Calculated properties

free-standing HfO2 slab (parent phase: polar orthorhombic Pca21, orientation: (011), cation layers: 8), without surface passivation, polar axis along [001] by HSE06 on r2SCAN+rVV10 geometries (remark: not checked against measurements; it may have no barrier to the lower form; only metastable) → vacuum level (VL) offset of the +P face with respect to the −P face -2.18 eV
Si_i near the SiO2/Si3N4 interface, located 2.3 Å inside the amorphous Si3N4 layer from interface 1, coordinated by 2 N at charge +2 and by 1 N + 3 Si at charge -2 by HSE06 (remark: one site in one model; its rebonding leaves an atom further out short of a bond; this method missed its lab check) → thermodynamic transition level ε(+1/0) relative to the valence band maximum of amorphous Si3N4 2.52 eV, (+1/0) charge transition level below the CBM of amorphous Si3N4 1.92 eV, thermodynamic transition level ε(+1/0) relative to the valence band maximum of amorphous SiO2 4.94 eV, (+1/0) charge transition level below the CBM of amorphous SiO2 2.53 eV
S/Ru(10-10), most favorable site, 1.4 S atoms nm⁻² by rev-vdW-DF2 → S z-coordinate relative to the top atoms of the clean slab (positive towards vacuum) 1.22 Å, distance between S and the closest Ru atom 2.35 Å, net Bader charge of S -0.45 e
amorphous In-Ga-Zn oxide (In:Ga:Zn = 3:2:1), O atom (neighbours Ga at 1.88 Å (which has 4 O), In at 2.14 Å (6 O), In at 2.23 Å (5 O), Ga at 2.24 Å (5 O)), defect-free, quenched sample 2, 1 eV broadening, energy scale calibrated to ZnO's measured peak by r2SCAN with a full core hole (remark: such values missed their lab check; a learned potential made the glass) → onset energy of the oxygen K-edge NEXAFS spectrum at the 0.25 Mb level 532.24 eV, center of gravity of the O K-edge absorption from 528 to 548 eV 538.81 eV, 1st peak energy in O K-XANES (of 3 peaks) 533.9 eV, O K-edge NEXAFS peak energy (2nd peak out of 3) 539.2 eV, O K-edge XAS peak energy E_peak (3rd of 3) 546.4 eV